First-principles data

transition-state theory on HSE06-D3(BJ)//r²SCAN+rVV10 run on amorphous MoO3 with an OH density of 4.1 nm⁻², as a model of native Mo oxide, (1,3-cyclohexadiene)(p-cymene)ruthenium adsorbed, lateral cell area: 1.46 nm² (remark: not checked against measurements; one patch of a glass that a learned potential made) finished: Arrhenius activation energy E_a,des for desorption of the intact molecule, T = 250 °C = 1.62 eV, base-10 logarithm of the rate constant for desorption of the intact molecule in s⁻¹ at 150 °C = -0.6, base-10 logarithm of the rate constant for desorption of the intact molecule in s⁻¹ at 250 °C = 3.1, base-10 logarithm of the rate constant for desorption of the intact molecule in s⁻¹ at 350 °C = 5.6, base-10 logarithm of the rate constant for desorption of the intact molecule in s⁻¹ at 450 °C = 7.4
transition-state theory on ωB97M-V//r²SCAN+rVV10 run on amorphous SiO2 film surface with an areal OH density of 4.1/nm², bis(ethylcyclopentadienyl)ruthenium adsorbed on a full inhibitor layer of phenylphosphonic acid (bound by PhPO3H2 + OH* → PC6H6O3* + H2O; 3.4 per nm²), less one molecule per cell,, lateral cell area: 1.45 nm² (remark: not checked against measurements; one patch of a glass that a learned potential made; the slab has a lower form; with estimated vibrations) finished: Arrhenius activation energy E_a,des for desorption of the intact molecule, T = 250 °C = 0.77 eV, base-10 logarithm of the rate constant for desorption of the intact molecule in s⁻¹ at 150 °C = 9.1, base-10 logarithm of the rate constant for desorption of the intact molecule in s⁻¹ at 250 °C = 10.9, base-10 logarithm of the rate constant for desorption of the intact molecule in s⁻¹ at 350 °C = 12.0
transition-state theory on r²SCAN+rVV10 run on clean (111) facet of Cu, hydridodimethylaluminium adsorbed on a full inhibitor layer of aniline (bound by aniline → C6H6N* + ½ H2; 5.4 per nm²), lateral cell area: 1.48 nm² (remark: not checked against measurements; with estimated vibrations) finished: Arrhenius activation energy E_a,des for desorption of the intact molecule, T = 250 °C = 0.32 eV, log10 of the prefactor of molecular desorption in s⁻¹ at 250 °C = 15.8, base-10 logarithm of the rate constant for desorption of the intact molecule in s⁻¹ at 150 °C = 12.0, base-10 logarithm of the rate constant for desorption of the intact molecule in s⁻¹ at 250 °C = 12.8
transition-state theory on r²SCAN+rVV10 run on disordered RuO2 layer on Ru(0001), with 3.8 OH per nm² (a model of ruthenium's native oxide), bis(ethylcyclopentadienyl)ruthenium adsorbed on a full inhibitor layer of butylphosphonic acid (bound by BuPO3H2 + OH* → PC4H10O3* + H2O; 3.8 per nm²), less one molecule per cell,, 1.57 nm² cell (remark: not checked against measurements; its electronic state is in doubt; one patch of a glass that a learned potential made; the reference layer relaxed to a lower form; with estimated vibrations) finished: Arrhenius activation energy E_a,des for desorption of the intact molecule, T = 250 °C = 0.80 eV, log10 of the prefactor of molecular desorption in s⁻¹ at 250 °C = 18.2, base-10 logarithm of the rate constant for desorption of the intact molecule in s⁻¹ at 150 °C = 8.6, base-10 logarithm of the rate constant for desorption of the intact molecule in s⁻¹ at 250 °C = 10.5, base-10 logarithm of the rate constant for desorption of the intact molecule in s⁻¹ at 350 °C = 11.7
transition-state theory on HSE06-D3(BJ)//r²SCAN+rVV10 run on (0001)-oriented AlN (uppermost Al sites ¾ NH2, ¼ NH3) with N-bound MoO2Br left by HBr elimination between MoO2Br2 and a surface N-H group, H2 adsorbed, lateral cell area: 1.00 nm² (remark: not checked against measurements; the polar slab has an unscreened field; the precursor's own reaction is doubtful) finished: Arrhenius activation energy E_a,des for desorption of the intact molecule, T = 250 °C = 0.01 eV, base-10 logarithm of the rate constant for desorption of the intact molecule in s⁻¹ at 150 °C = 12.5, base-10 logarithm of the rate constant for desorption of the intact molecule in s⁻¹ at 250 °C = 12.6, base-10 logarithm of the rate constant for desorption of the intact molecule in s⁻¹ at 350 °C = 12.6, base-10 logarithm of the rate constant for desorption of the intact molecule in s⁻¹ at 450 °C = 12.5
transition-state theory on HSE06-D3(BJ)//r²SCAN+rVV10 run on wurtzite CoO(0001) with 5.7 bridging OH per nm² (a model of cobalt's native oxide), MoO2Cl2 adsorbed on a full inhibitor layer of butylphosphonic acid (bound by BuPO3H2 → PC4H10O3* + H*; 2.8 per nm²), 1.40 nm² cell (remark: not checked against measurements; with estimated vibrations) finished: Arrhenius activation energy E_a,des for desorption of the intact molecule, T = 400 °C = 1.29 eV, base-10 logarithm of the rate constant for desorption of the intact molecule in s⁻¹ at 250 °C = 6.5, base-10 logarithm of the rate constant for desorption of the intact molecule in s⁻¹ at 400 °C = 9.3, base-10 logarithm of the rate constant for desorption of the intact molecule in s⁻¹ at 550 °C = 11.1
transition-state theory on r²SCAN+rVV10 run on clean (110) facet of W, SiH2I2 adsorbed on a full inhibitor layer of aniline (bound by aniline → C6H6N* + ½ H2; 2.7 per nm²), less one molecule per cell,, lateral cell area: 1.48 nm² (remark: not checked against measurements; with estimated vibrations) finished: Arrhenius activation energy E_a,des for desorption of the intact molecule, T = 400 °C = 3.83 eV, log10 of the prefactor of molecular desorption in s⁻¹ at 400 °C = 17.3, base-10 logarithm of the rate constant for desorption of the intact molecule in s⁻¹ at 250 °C = -19.6, base-10 logarithm of the rate constant for desorption of the intact molecule in s⁻¹ at 400 °C = -11.4, base-10 logarithm of the rate constant for desorption of the intact molecule in s⁻¹ at 550 °C = -6.2
transition-state theory on r²SCAN+rVV10 run on clean (0001) facet of Ru, bis(ethylcyclopentadienyl)ruthenium adsorbed on a full inhibitor layer of phenylphosphonic acid (bound by PhPO3H2 → PC6H6O3* + ½ H2; 1.9 per nm²), less one molecule per cell,, lateral cell area: 1.57 nm² (remark: not checked against measurements; with estimated vibrations) finished: Arrhenius activation energy E_a,des for desorption of the intact molecule, T = 250 °C = 1.69 eV, log10 of the prefactor of molecular desorption in s⁻¹ at 250 °C = 18.5, base-10 logarithm of the rate constant for desorption of the intact molecule in s⁻¹ at 150 °C = -1.7, base-10 logarithm of the rate constant for desorption of the intact molecule in s⁻¹ at 250 °C = 2.2, base-10 logarithm of the rate constant for desorption of the intact molecule in s⁻¹ at 350 °C = 4.8
transition-state theory on r²SCAN+rVV10 run on clean (111) facet of Rh, MoO2Cl2 adsorbed, lateral cell area: 0.99 nm² (remark: r2SCAN+rVV10's magnetism here may be an artefact) finished: Arrhenius activation energy E_a,des for desorption of the intact molecule, T = 250 °C = 2.22 eV, log10 of the prefactor of molecular desorption in s⁻¹ at 250 °C = 17.3, base-10 logarithm of the rate constant for desorption of the intact molecule in s⁻¹ at 150 °C = -9.2, base-10 logarithm of the rate constant for desorption of the intact molecule in s⁻¹ at 250 °C = -4.1, base-10 logarithm of the rate constant for desorption of the intact molecule in s⁻¹ at 350 °C = -0.7, base-10 logarithm of the rate constant for desorption of the intact molecule in s⁻¹ at 450 °C = 1.8
transition-state theory on HSE06-D3(BJ)//r²SCAN+rVV10 run on amorphous HfO2 film surface with an areal OH density of 6.7/nm², tris(cyclopentadienyl)lanthanum adsorbed, lateral cell area: 1.19 nm² (remark: not checked against measurements; one patch of a glass that a learned potential made) finished: Arrhenius activation energy E_a,des for desorption of the intact molecule, T = 250 °C = 1.74 eV, base-10 logarithm of the rate constant for desorption of the intact molecule in s⁻¹ at 150 °C = -2.1, base-10 logarithm of the rate constant for desorption of the intact molecule in s⁻¹ at 250 °C = 1.9, base-10 logarithm of the rate constant for desorption of the intact molecule in s⁻¹ at 350 °C = 4.6, base-10 logarithm of the rate constant for desorption of the intact molecule in s⁻¹ at 450 °C = 6.5
transition-state theory on optB88-vdW//r²SCAN+rVV10 run on pristine (100) surface of TiN, dicarbonyl(cyclopentadienyl)(ethyl)ruthenium adsorbed on a full inhibitor layer of aniline (bound by aniline → C6H6N* + ½ H2; 4.5 per nm²), less one molecule per cell,, lateral cell area: 1.78 nm² (remark: not checked against measurements; with estimated vibrations) finished: Arrhenius activation energy E_a,des for desorption of the intact molecule, T = 250 °C = 1.03 eV, base-10 logarithm of the rate constant for desorption of the intact molecule in s⁻¹ at 150 °C = 6.7, base-10 logarithm of the rate constant for desorption of the intact molecule in s⁻¹ at 250 °C = 9.1, base-10 logarithm of the rate constant for desorption of the intact molecule in s⁻¹ at 350 °C = 10.7
transition-state theory on optB88-vdW//r²SCAN+rVV10 run on distorted cubic TaN(100), bare, MoCl5 adsorbed on a full inhibitor layer of pyridine (bound by pyridine → C5H4N* + ½ H2; 5.2 per nm²), lateral cell area: 1.54 nm² (remark: not checked against measurements; each molecule is taken to wait as the bound ion; the adsorbed precursor is ionized, so this holds only at about one per cell; the ideal slab's distortion is peculiar to this cell; the reference layer relaxed to a lower form; with estimated vibrations) finished: Arrhenius activation energy E_a,des for desorption of the intact molecule, T = 400 °C = 2.16 eV, base-10 logarithm of the rate constant for desorption of the intact molecule in s⁻¹ at 250 °C = -4.0, base-10 logarithm of the rate constant for desorption of the intact molecule in s⁻¹ at 400 °C = 0.7, base-10 logarithm of the rate constant for desorption of the intact molecule in s⁻¹ at 550 °C = 3.6